Formula, Symmetry, Case, Functional, Remark, Change in rigid work of separation per Rh atom relative to the pure crystal [eV], Maximum traction under rigid separation (estimated at the r2SCAN peak-traction opening) [GPa], "Relative change in peak traction compared with the pure crystal, estimated at the r2SCAN peak opening [%]"
Al, "Fm-3m, #225", "(111) cleavage through a layer of substitutional Rh on Al sites, Γ_Rh = 3.63 nm⁻² (1 per 4 primitive 2D cells), cell charge q = 0, cleaved between atomic planes spaced by 2.30 Å", PBEsol on rescaled r2SCAN geometries, not checked against measurements, 0.49, 14.7, 20.7